Relaxed structures from a DFT study of the reaction B-N-H* + AlCl3 → B-N-AlCl2* + HCl (next cycle's ligand exchange; following N-H* + BCl3 → N-BCl2* + HCl and then N-BCl2* + NH3 → N-BCl(NH2)* + HCl and then N-BCl(NH2)* + NH3 → N-B(NH2)2* + HCl; the grafted B is bonded to one NH of the surface) on β-Si3N4(0001) with 6.0 NH2 and 6.0 NH per nm²

They can include metastable forms, forms that only their symmetry keeps from distorting, and reference structures, such as a clean host or a free molecule. Many lattices were held, and may come from another functional. Learned potentials proposed many of the starting structures, and made any amorphous part.

A slab (1 Al, 1 B, 3 Cl, 48 H, 71 N and 45 Si atoms), relaxed in r2SCAN+rVV10 with the first 60 atoms held:
169
Lattice="13.1581 0 0 -6.5791 11.3953 0 0 0 27.5" pbc="T T F"
H 10.907 0.976 6
H 6.859 1.361 6
H 1.971 1.461 6
H 4.328 4.775 6
H 0.28 5.159 6
H 8.55 5.26 6
H -2.251 8.573 6
H 6.859 8.958 6
H 1.971 9.058 6
H 4.546 1.866 6.36
H -0.657 2.727 6.36
H 9.268 3.005 6.359
H -2.033 5.664 6.36
H 5.922 6.525 6.36
H 2.69 6.803 6.359
H 4.546 9.463 6.36
H -0.657 10.323 6.36
H -3.89 10.602 6.359
N 8.772 0 7.197
Si 10.487 0.212 7.197
Si 7.731 1.378 7.197
Si 1.52 2.207 7.197
N -0.203 2.392 7.197
N 4.609 2.426 7.197
N 8.752 2.779 7.197
N 2.193 3.798 7.197
Si 3.908 4.011 7.197
Si 1.152 5.177 7.197
Si 8.099 6.006 7.197
N -1.97 6.225 7.197
N 6.376 6.19 7.197
N 2.173 6.577 7.197
N -4.386 7.597 7.197
Si -2.672 7.809 7.197
Si 7.731 8.975 7.197
Si 1.52 9.804 7.197
N -0.203 9.989 7.197
N 4.609 10.023 7.197
N -4.406 10.375 7.197
N 4.386 0 8.649
N 10.985 1.02 8.649
N 1.97 1.372 8.649
N 6.782 1.406 8.649
Si 5.059 1.591 8.649
Si -1.152 2.42 8.649
Si 9.251 3.586 8.649
N -2.193 3.798 8.649
N 4.406 4.818 8.649
N 0.203 5.205 8.649
N 8.549 5.171 8.649
Si -1.52 5.39 8.649
Si 5.427 6.218 8.649
Si 2.672 7.384 8.649
N 4.386 7.597 8.649
N -2.173 8.617 8.649
N 1.97 8.969 8.649
N 6.782 9.003 8.649
Si 5.059 9.188 8.649
Si -1.152 10.017 8.649
Si -3.908 11.183 8.649
Si 10.493 0.2 10.103
Si 7.737 1.392 10.105
Si 1.504 2.209 10.1
N -0.219 2.392 10.092
N 4.617 2.414 10.093
N 8.761 2.792 10.095
N 2.194 3.8 10.132
Si 3.915 3.999 10.102
Si 1.159 5.19 10.102
Si 8.087 6.006 10.103
N -1.958 6.214 10.094
N 6.362 6.189 10.093
N 2.184 6.59 10.092
N -4.385 7.597 10.132
Si -2.664 7.797 10.102
Si 7.737 8.986 10.104
Si 1.505 9.803 10.104
N -0.219 9.99 10.093
N 4.613 10.007 10.098
N -4.403 10.389 10.092
N 2.191 11.394 10.14
Si 2.677 7.397 11.549
Si -1.175 10.015 11.544
N 4.375 0.004 11.632
N 10.992 0.997 11.554
N 1.947 1.377 11.553
N 6.792 1.431 11.565
Si 5.07 1.586 11.551
Si -1.165 2.407 11.552
Si 9.254 3.606 11.555
N -2.187 3.802 11.638
N 4.423 4.792 11.559
N 0.223 5.232 11.559
N 8.532 5.175 11.557
Si -1.499 5.389 11.557
Si 5.425 6.203 11.557
N 4.392 7.594 11.644
N -2.167 8.602 11.554
N 1.94 8.965 11.568
N 6.796 9.018 11.559
Si 5.078 9.184 11.56
Si -3.922 11.199 11.552
N -0.153 2.436 12.925
N 4.543 2.427 12.944
N 8.781 2.724 12.936
N 6.428 6.221 12.938
N -2.012 6.256 12.936
N 2.224 6.497 12.935
N 4.552 10.048 12.938
N -0.17 10.077 12.917
N -4.405 10.324 12.936
Si 10.483 0.233 13.03
Si 7.736 1.38 13.021
Si 1.533 2.209 13.015
Si 3.904 4.013 13.018
Si 1.152 5.156 13.02
Si 8.124 6.007 13.025
Si -2.681 7.826 13.018
Si 7.722 8.963 13.027
Si 1.517 9.827 13.014
N 8.774 0.005 13.196
N 2.199 3.794 13.18
N -4.385 7.6 13.181
H 4.05 1.798 13.584
H 9.555 2.656 13.603
H -0.506 3.101 13.614
H -2.426 5.624 13.624
H 3.03 6.354 13.552
H 6.089 6.903 13.618
H -3.651 10.288 13.623
H -0.547 10.71 13.619
H 4.264 9.431 13.693
H 1.961 7.887 14.136
N 10.939 1.174 14.389
N 2.096 1.372 14.418
H 5.939 1.964 14.376
N 4.347 4.925 14.417
N 0.16 5.105 14.425
N 8.694 5.179 14.424
N -2.222 8.728 14.422
N 1.868 8.871 14.414
N 6.728 8.891 14.434
H 1.776 0.421 14.55
N 6.769 1.381 14.469
H 11.924 1.364 14.505
H 5.327 5.141 14.538
H -1.228 8.866 14.55
H 8.427 4.214 14.561
H -0.503 5.847 14.594
H 6.103 9.658 14.642
H 10.523 0.912 15.273
H 7.31 1.738 15.256
H 2.033 1.901 15.278
H 3.937 4.591 15.28
H 0.605 4.789 15.276
H 8.661 5.7 15.289
H -2.645 8.387 15.278
H 7.2 8.582 15.274
H 0.853 11.097 15.516
B 1.432 9.033 15.74
N 1.048 10.411 16.261
H 1.591 7.052 16.446
N 1.283 7.984 16.668
H 0.183 10.345 16.797
Cl 4.232 10.267 17.019
Cl 8.87 1.814 17.304
Al 2.348 11.091 17.543
H 1.162 8.141 17.657
Cl 1.581 10.379 19.386

A slab (1 Al, 1 B, 3 Cl, 48 H, 71 N and 45 Si atoms), relaxed in r2SCAN+rVV10 with the first 60 atoms held:
169
Lattice="13.1581 0 0 -6.5791 11.3953 0 0 0 27.5" pbc="T T F"
H 10.907 0.976 6
H 6.859 1.361 6
H 1.971 1.461 6
H 4.328 4.775 6
H 0.28 5.159 6
H 8.55 5.26 6
H -2.251 8.573 6
H 6.859 8.958 6
H 1.971 9.058 6
H 4.546 1.866 6.36
H -0.657 2.727 6.36
H 9.268 3.005 6.359
H -2.033 5.664 6.36
H 5.922 6.525 6.36
H 2.69 6.803 6.359
H 4.546 9.463 6.36
H -0.657 10.323 6.36
H -3.89 10.602 6.359
N 8.772 0 7.197
Si 10.487 0.212 7.197
Si 7.731 1.378 7.197
Si 1.52 2.207 7.197
N -0.203 2.392 7.197
N 4.609 2.426 7.197
N 8.752 2.779 7.197
N 2.193 3.798 7.197
Si 3.908 4.011 7.197
Si 1.152 5.177 7.197
Si 8.099 6.006 7.197
N -1.97 6.225 7.197
N 6.376 6.19 7.197
N 2.173 6.577 7.197
N -4.386 7.597 7.197
Si -2.672 7.809 7.197
Si 7.731 8.975 7.197
Si 1.52 9.804 7.197
N -0.203 9.989 7.197
N 4.609 10.023 7.197
N -4.406 10.375 7.197
N 4.386 0 8.649
N 10.985 1.02 8.649
N 1.97 1.372 8.649
N 6.782 1.406 8.649
Si 5.059 1.591 8.649
Si -1.152 2.42 8.649
Si 9.251 3.586 8.649
N -2.193 3.798 8.649
N 4.406 4.818 8.649
N 0.203 5.205 8.649
N 8.549 5.171 8.649
Si -1.52 5.39 8.649
Si 5.427 6.218 8.649
Si 2.672 7.384 8.649
N 4.386 7.597 8.649
N -2.173 8.617 8.649
N 1.97 8.969 8.649
N 6.782 9.003 8.649
Si 5.059 9.188 8.649
Si -1.152 10.017 8.649
Si -3.908 11.183 8.649
Si 10.492 0.202 10.104
Si 7.737 1.391 10.105
Si 1.505 2.206 10.103
N -0.22 2.39 10.094
N 4.621 2.413 10.098
N 8.76 2.791 10.095
N 2.194 3.797 10.128
Si 3.914 3.997 10.101
Si 1.158 5.186 10.1
Si 8.088 6.005 10.103
N -1.963 6.213 10.093
N 6.362 6.19 10.094
N 2.182 6.588 10.088
N -4.385 7.596 10.131
Si -2.664 7.799 10.103
Si 7.74 8.986 10.1
Si 1.503 9.803 10.101
N -0.22 9.99 10.095
N 4.616 10.01 10.094
N -4.399 10.389 10.095
N 2.192 11.393 10.14
N 0.212 5.219 11.549
Si 2.672 7.398 11.54
Si 5.079 9.183 11.549
N 4.384 0.004 11.649
N 10.99 1.002 11.56
N 1.949 1.373 11.556
N 6.799 1.42 11.564
Si 5.079 1.589 11.562
Si -1.163 2.411 11.556
Si 9.247 3.601 11.559
N -2.193 3.799 11.645
N 4.413 4.802 11.555
N 8.529 5.172 11.557
Si -1.508 5.388 11.555
Si 5.423 6.204 11.555
N 4.389 7.595 11.65
N -2.171 8.603 11.556
N 1.945 8.967 11.558
N 6.796 9.013 11.554
Si -1.167 10.008 11.556
Si -3.913 11.198 11.558
N -0.157 2.429 12.936
N 4.567 2.455 12.948
N 8.764 2.717 12.939
N 6.424 6.215 12.94
N -2.014 6.257 12.933
N 2.202 6.488 12.917
N -0.159 10.029 12.934
N 4.563 10.051 12.926
N -4.407 10.323 12.941
Si 10.485 0.231 13.029
Si 7.726 1.364 13.031
Si 1.536 2.203 13.021
Si 3.893 4.022 13.013
Si 1.134 5.142 13.013
Si 8.122 6.005 13.025
Si -2.679 7.828 13.025
Si 7.725 8.959 13.017
Si 1.528 9.821 13.015
N 2.194 3.791 13.162
N -4.387 7.598 13.18
N 2.199 11.392 13.212
H 3.018 6.33 13.514
H 4.125 1.822 13.619
H 9.514 2.682 13.631
H -0.486 3.122 13.612
H -2.396 5.625 13.637
H 6.089 6.898 13.62
H 4.234 9.41 13.64
H -3.646 10.271 13.622
H -0.513 10.68 13.635
H 1.861 7.856 14.058
N 10.952 1.117 14.432
N 6.715 1.304 14.427
N 2.107 1.389 14.428
N 4.308 4.955 14.428
N 0.15 5.081 14.417
N 8.681 5.175 14.427
N -2.243 8.731 14.428
N 1.985 8.835 14.357
N 6.716 8.899 14.432
H 11.928 1.382 14.483
H 6.023 2.034 14.532
H 1.813 0.435 14.582
H 8.379 4.224 14.581
H 5.3 5.121 14.556
H -0.486 5.845 14.601
H -1.257 8.889 14.59
H 6.124 9.708 14.581
H 10.656 0.682 15.298
H 7.176 1.109 15.305
H 2.064 1.935 15.28
H 3.895 4.571 15.274
H 0.636 4.814 15.267
H 8.689 5.712 15.283
H -2.678 8.398 15.279
H 7.248 8.697 15.271
H 3.325 6.986 15.589
B 2.552 8.971 15.626
H 2.271 11.002 16.042
N 3.067 7.69 16.29
N 2.737 10.164 16.352
H 3.919 7.881 16.816
Cl -0.116 7.443 17.073
H 2.982 10.175 17.329
Cl 2.219 4.792 17.419
Al 1.856 6.89 17.604
Cl 2.558 7.757 19.403

A slab (1 Al, 1 B, 2 Cl, 47 H, 71 N and 45 Si atoms), relaxed in r2SCAN+rVV10 with the first 60 atoms held:
167
Lattice="13.1581 0 0 -6.5791 11.3953 0 0 0 27.5" pbc="T T F"
H 10.907 0.976 6
H 6.859 1.361 6
H 1.971 1.461 6
H 4.328 4.775 6
H 0.28 5.159 6
H 8.55 5.26 6
H -2.251 8.573 6
H 6.859 8.958 6
H 1.971 9.058 6
H 4.546 1.866 6.36
H -0.657 2.727 6.36
H 9.268 3.005 6.359
H -2.033 5.664 6.36
H 5.922 6.525 6.36
H 2.69 6.803 6.359
H 4.546 9.463 6.36
H -0.657 10.323 6.36
H -3.89 10.602 6.359
N 8.772 0 7.197
Si 10.487 0.212 7.197
Si 7.731 1.378 7.197
Si 1.52 2.207 7.197
N -0.203 2.392 7.197
N 4.609 2.426 7.197
N 8.752 2.779 7.197
N 2.193 3.798 7.197
Si 3.908 4.011 7.197
Si 1.152 5.177 7.197
Si 8.099 6.006 7.197
N -1.97 6.225 7.197
N 6.376 6.19 7.197
N 2.173 6.577 7.197
N -4.386 7.597 7.197
Si -2.672 7.809 7.197
Si 7.731 8.975 7.197
Si 1.52 9.804 7.197
N -0.203 9.989 7.197
N 4.609 10.023 7.197
N -4.406 10.375 7.197
N 4.386 0 8.649
N 10.985 1.02 8.649
N 1.97 1.372 8.649
N 6.782 1.406 8.649
Si 5.059 1.591 8.649
Si -1.152 2.42 8.649
Si 9.251 3.586 8.649
N -2.193 3.798 8.649
N 4.406 4.818 8.649
N 0.203 5.205 8.649
N 8.549 5.171 8.649
Si -1.52 5.39 8.649
Si 5.427 6.218 8.649
Si 2.672 7.384 8.649
N 4.386 7.597 8.649
N -2.173 8.617 8.649
N 1.97 8.969 8.649
N 6.782 9.003 8.649
Si 5.059 9.188 8.649
Si -1.152 10.017 8.649
Si -3.908 11.183 8.649
Si 10.488 0.198 10.09
Si 7.734 1.384 10.102
Si 1.509 2.208 10.102
N -0.217 2.391 10.091
N 4.616 2.414 10.093
N 8.763 2.786 10.099
N 2.194 3.799 10.129
Si 3.915 3.999 10.101
Si 1.163 5.191 10.1
Si 8.086 6.007 10.104
N -1.961 6.214 10.092
N 6.36 6.189 10.096
N 2.185 6.593 10.095
N -4.386 7.596 10.125
Si -2.666 7.8 10.101
Si 7.739 8.985 10.102
Si 1.501 9.799 10.109
N -0.222 9.99 10.094
N 4.62 10.011 10.102
N -4.403 10.389 10.093
N 2.192 11.39 10.124
N 10.982 1.01 11.541
Si -1.161 2.415 11.546
N 4.375 0.003 11.637
N 1.943 1.373 11.555
N 6.788 1.407 11.553
Si 5.071 1.584 11.554
Si 9.252 3.606 11.552
N -2.187 3.805 11.64
N 4.412 4.799 11.557
N 0.219 5.216 11.551
N 8.54 5.18 11.559
Si -1.498 5.392 11.55
Si 5.416 6.206 11.559
Si 2.667 7.407 11.558
N -2.169 8.6 11.553
N 1.938 8.972 11.571
N 6.801 9.009 11.56
Si 5.087 9.186 11.563
Si -1.172 10.011 11.553
Si -3.919 11.197 11.555
N 4.389 7.603 11.66
N -0.164 2.426 12.939
N 4.556 2.445 12.939
N 8.758 2.719 12.926
N 6.422 6.206 12.941
N -2.005 6.257 12.932
N 2.196 6.497 12.928
N -0.178 10.032 12.931
N -4.412 10.326 12.938
Si 10.435 0.208 12.965
Si 7.71 1.369 13.023
Si 1.536 2.198 13.023
Si 3.893 4.019 13.016
Si 1.146 5.152 13.014
Si 8.117 6.014 13.021
Si -2.671 7.83 13.023
Si 7.731 8.957 13.028
N 4.597 10.075 12.952
N 8.755 0.001 13.141
Si 1.505 9.798 13.054
N 2.19 3.788 13.174
N -4.373 7.594 13.166
H 4.123 1.812 13.615
H -0.463 3.155 13.592
H -2.335 5.616 13.65
H 2.973 6.404 13.585
H 6.093 6.895 13.621
H -3.666 10.307 13.635
H 4.322 9.442 13.701
H -0.543 10.651 13.654
H 9.008 3.197 13.785
H 12.027 1.184 14.332
H 1.841 7.925 14.3
N 11.011 1.074 14.428
N 2.082 1.372 14.432
N 6.747 1.359 14.448
H 10.659 2.033 14.364
N 4.326 4.935 14.423
N 0.142 5.078 14.417
N -2.236 8.717 14.432
N 6.757 8.84 14.442
H 6.019 2.061 14.497
N 8.62 5.175 14.456
N 1.931 8.924 14.458
H 1.751 0.429 14.589
H 5.31 5.132 14.551
H -0.469 5.865 14.592
H -1.259 8.895 14.62
H 6.141 9.589 14.726
H 8.019 4.457 14.841
H 8.927 5.774 15.212
H 7.275 1.334 15.314
H 2.019 1.912 15.286
H 3.908 4.593 15.28
H 0.633 4.818 15.263
H -2.738 8.478 15.277
H 7.245 8.481 15.253
H 4.01 7.537 15.55
B 2.782 9.309 15.572
N 3.788 8.404 16.012
H 1.75 10.989 15.984
Al 10.482 0.506 16.23
N 2.669 10.604 16.175
H 4.34 8.587 16.834
Cl 9.595 2.358 16.892
Cl 5.797 11.368 17.07

A slab (1 Al, 1 B, 2 Cl, 47 H, 71 N and 45 Si atoms), relaxed in r2SCAN+rVV10 with the first 60 atoms held:
167
Lattice="13.1581 0 0 -6.5791 11.3953 0 0 0 27.5" pbc="T T F"
H 10.907 0.976 6
H 6.859 1.361 6
H 1.971 1.461 6
H 4.328 4.775 6
H 0.28 5.159 6
H 8.55 5.26 6
H -2.251 8.573 6
H 6.859 8.958 6
H 1.971 9.058 6
H 4.546 1.866 6.36
H -0.657 2.727 6.36
H 9.268 3.005 6.359
H -2.033 5.664 6.36
H 5.922 6.525 6.36
H 2.69 6.803 6.359
H 4.546 9.463 6.36
H -0.657 10.323 6.36
H -3.89 10.602 6.359
N 8.772 0 7.197
Si 10.487 0.212 7.197
Si 7.731 1.378 7.197
Si 1.52 2.207 7.197
N -0.203 2.392 7.197
N 4.609 2.426 7.197
N 8.752 2.779 7.197
N 2.193 3.798 7.197
Si 3.908 4.011 7.197
Si 1.152 5.177 7.197
Si 8.099 6.006 7.197
N -1.97 6.225 7.197
N 6.376 6.19 7.197
N 2.173 6.577 7.197
N -4.386 7.597 7.197
Si -2.672 7.809 7.197
Si 7.731 8.975 7.197
Si 1.52 9.804 7.197
N -0.203 9.989 7.197
N 4.609 10.023 7.197
N -4.406 10.375 7.197
N 4.386 0 8.649
N 10.985 1.02 8.649
N 1.97 1.372 8.649
N 6.782 1.406 8.649
Si 5.059 1.591 8.649
Si -1.152 2.42 8.649
Si 9.251 3.586 8.649
N -2.193 3.798 8.649
N 4.406 4.818 8.649
N 0.203 5.205 8.649
N 8.549 5.171 8.649
Si -1.52 5.39 8.649
Si 5.427 6.218 8.649
Si 2.672 7.384 8.649
N 4.386 7.597 8.649
N -2.173 8.617 8.649
N 1.97 8.969 8.649
N 6.782 9.003 8.649
Si 5.059 9.188 8.649
Si -1.152 10.017 8.649
Si -3.908 11.183 8.649
N 8.774 -0.001 10.131
Si 10.492 0.199 10.105
Si 7.737 1.386 10.102
Si 1.51 2.208 10.104
N -0.219 2.394 10.102
N 4.622 2.413 10.094
N 8.758 2.789 10.092
N 2.195 3.801 10.126
Si 3.92 3.997 10.105
Si 1.163 5.188 10.091
Si 8.084 6.007 10.1
N -1.961 6.21 10.096
N 6.359 6.188 10.096
N 2.177 6.595 10.095
N -4.385 7.596 10.125
Si -2.666 7.797 10.1
Si 7.739 8.986 10.102
Si 1.507 9.805 10.106
N -0.217 9.99 10.086
N 4.622 10.01 10.101
N -4.403 10.39 10.093
N 0.213 5.201 11.548
Si -1.51 5.376 11.55
Si -1.173 10.016 11.535
N 4.376 0.004 11.626
N 10.977 1 11.567
N 1.959 1.384 11.556
N 6.801 1.415 11.558
Si 5.08 1.584 11.555
Si -1.169 2.405 11.557
Si 9.237 3.598 11.551
N 10.955 3.795 11.645
N 4.416 4.791 11.559
N 8.538 5.176 11.552
Si 5.416 6.197 11.561
Si 2.672 7.413 11.552
N 4.391 7.595 11.646
N -2.159 8.595 11.551
N 1.952 8.984 11.567
N 6.804 9.007 11.56
Si 5.086 9.177 11.558
Si -3.918 11.203 11.554
N -0.155 2.421 12.933
N 4.576 2.443 12.937
N 8.747 2.713 12.931
N 6.426 6.202 12.939
N 2.184 6.505 12.907
N 4.586 10.045 12.945
N -0.174 10.063 12.899
N -4.406 10.326 12.937
Si 10.477 0.205 13.027
Si 7.718 1.348 13.033
Si 1.537 2.189 13.035
Si 3.919 4.015 13.034
Si 1.203 5.135 12.957
Si 8.118 6.007 13.015
N -1.998 6.238 12.957
Si -2.666 7.833 13.022
Si 7.737 8.954 13.024
Si 1.503 9.808 13.044
N 2.203 3.776 13.165
N -4.367 7.589 13.164
N 2.2 11.38 13.208
H 4.19 1.813 13.64
H -2.522 5.617 13.583
H 6.075 6.856 13.639
H -3.658 10.294 13.631
H -0.537 10.701 13.606
H 9.456 2.775 13.655
H 2.852 6.553 13.677
H 4.368 9.436 13.732
H -0.706 2.41 13.783
H -0.572 5.933 14.18
H 1.005 8.073 14.257
N 6.744 1.291 14.444
N 4.34 4.888 14.442
N 8.703 5.178 14.415
N -2.221 8.73 14.421
N 6.77 8.844 14.444
N 10.978 1.051 14.467
N 2.055 1.39 14.458
N 0.231 5.332 14.458
N 1.645 8.84 14.451
H -1.246 8.974 14.536
H 1.795 0.431 14.631
H 6.082 2.025 14.647
H 8.323 4.263 14.618
H 5.308 5.098 14.634
H -0.208 4.439 14.695
H 6.076 9.534 14.687
H 11.89 0.828 14.846
H 10.298 1.076 15.216
H 7.143 0.878 15.274
H 2.079 1.954 15.299
H 3.809 4.686 15.28
H 8.763 5.74 15.254
H -2.571 8.339 15.289
H 7.251 8.502 15.265
B 2.525 8.435 15.516
H 3.555 10.281 15.688
N 3.618 9.295 15.892
N 2.323 7.154 16.123
Al 0.977 5.942 16.164
H 3.031 6.919 16.811
H 4.104 9.128 16.759
Cl 1.741 4.102 16.993
Cl -0.845 6.574 17.105

A slab (1 Al, 1 B, 2 Cl, 47 H, 71 N and 45 Si atoms), relaxed in r2SCAN+rVV10 with the first 60 atoms held:
167
Lattice="13.1581 0 0 -6.5791 11.3953 0 0 0 27.5" pbc="T T F"
H 10.907 0.976 6
H 6.859 1.361 6
H 1.971 1.461 6
H 4.328 4.775 6
H 0.28 5.159 6
H 8.55 5.26 6
H -2.251 8.573 6
H 6.859 8.958 6
H 1.971 9.058 6
H 4.546 1.866 6.36
H -0.657 2.727 6.36
H 9.268 3.005 6.359
H -2.033 5.664 6.36
H 5.922 6.525 6.36
H 2.69 6.803 6.359
H 4.546 9.463 6.36
H -0.657 10.323 6.36
H -3.89 10.602 6.359
N 8.772 0 7.197
Si 10.487 0.212 7.197
Si 7.731 1.378 7.197
Si 1.52 2.207 7.197
N -0.203 2.392 7.197
N 4.609 2.426 7.197
N 8.752 2.779 7.197
N 2.193 3.798 7.197
Si 3.908 4.011 7.197
Si 1.152 5.177 7.197
Si 8.099 6.006 7.197
N -1.97 6.225 7.197
N 6.376 6.19 7.197
N 2.173 6.577 7.197
N -4.386 7.597 7.197
Si -2.672 7.809 7.197
Si 7.731 8.975 7.197
Si 1.52 9.804 7.197
N -0.203 9.989 7.197
N 4.609 10.023 7.197
N -4.406 10.375 7.197
N 4.386 0 8.649
N 10.985 1.02 8.649
N 1.97 1.372 8.649
N 6.782 1.406 8.649
Si 5.059 1.591 8.649
Si -1.152 2.42 8.649
Si 9.251 3.586 8.649
N -2.193 3.798 8.649
N 4.406 4.818 8.649
N 0.203 5.205 8.649
N 8.549 5.171 8.649
Si -1.52 5.39 8.649
Si 5.427 6.218 8.649
Si 2.672 7.384 8.649
N 4.386 7.597 8.649
N -2.173 8.617 8.649
N 1.97 8.969 8.649
N 6.782 9.003 8.649
Si 5.059 9.188 8.649
Si -1.152 10.017 8.649
Si -3.908 11.183 8.649
Si 10.49 0.204 10.102
Si 7.739 1.388 10.101
Si 1.505 2.207 10.102
N -0.218 2.39 10.094
N 4.618 2.414 10.095
N 8.761 2.79 10.092
N 2.193 3.798 10.13
Si 3.913 3.998 10.102
Si 1.158 5.188 10.101
Si 8.088 6.003 10.103
N -1.963 6.212 10.094
N 6.362 6.195 10.099
N 2.182 6.59 10.091
N -4.386 7.596 10.136
Si -2.662 7.797 10.104
Si 7.741 8.984 10.096
Si 1.504 9.801 10.111
N -0.22 9.986 10.094
N 4.618 10.01 10.092
N -4.403 10.389 10.094
N 2.194 11.392 10.127
Si 5.066 9.179 11.542
Si -3.904 11.203 11.549
N 4.387 0.004 11.638
N 10.997 0.996 11.554
N 1.949 1.372 11.557
N 6.798 1.417 11.553
Si 5.083 1.589 11.556
Si -1.161 2.406 11.557
Si 9.249 3.595 11.556
N -2.191 3.795 11.643
N 4.411 4.801 11.557
N 0.213 5.22 11.552
N 8.536 5.174 11.553
Si -1.507 5.383 11.555
Si 5.415 6.204 11.556
Si 2.659 7.403 11.551
N 4.383 7.595 11.65
N -2.172 8.6 11.559
N 1.94 8.97 11.572
N 6.793 9.011 11.562
Si -1.164 10.007 11.555
N -0.151 2.424 12.935
N 4.576 2.454 12.939
N 8.768 2.703 12.927
N -2.017 6.247 12.936
N 6.437 6.218 12.93
N 2.192 6.496 12.923
N -0.173 10.022 12.935
N 4.578 10.047 12.935
N -4.374 10.308 12.932
Si 10.471 0.234 13.023
Si 7.729 1.348 13.018
Si 1.542 2.209 13.02
Si 3.902 4.018 13.018
Si 1.139 5.149 13.015
Si 8.132 5.985 13.032
Si -2.667 7.82 13.03
Si 7.763 8.943 12.983
Si 1.513 9.799 13.062
N 2.197 3.797 13.173
N 8.773 7.589 13.197
N 2.195 11.379 13.164
H 4.161 1.823 13.628
H 9.522 2.651 13.615
H -0.495 3.096 13.624
H -2.437 5.617 13.624
H 2.979 6.396 13.564
H 4.197 9.392 13.619
H -3.586 10.226 13.581
H -0.526 10.671 13.639
H 5.979 6.591 13.753
H 6.045 9.913 14.096
H 1.794 7.922 14.251
N 10.921 1.12 14.423
N 6.731 1.287 14.425
N 2.129 1.385 14.416
N 4.333 4.922 14.437
N 0.144 5.086 14.419
N 8.725 5.143 14.402
N -2.249 8.724 14.437
H 1.887 0.413 14.531
H 11.897 1.36 14.529
H 8.443 4.178 14.503
N 1.916 8.911 14.47
N 6.775 9.271 14.483
H 6.073 2.042 14.562
H -0.522 5.832 14.563
H -1.269 8.922 14.599
H 5.308 4.969 14.706
H 7.408 9.885 15.003
H 3.94 7.337 15.1
H 3.783 4.666 15.249
H 10.561 0.669 15.262
H 7.237 1.087 15.278
H 2.05 1.889 15.29
H 0.63 4.861 15.278
H 8.592 5.647 15.271
H -2.697 8.396 15.285
B 2.964 9.131 15.461
N 4.079 8.225 15.577
Al 5.804 8.498 16.019
N 2.929 10.318 16.25
H 2.068 10.832 16.324
Cl 6.775 6.686 16.599
H 3.546 10.439 17.038
Cl 6.149 10.091 17.415
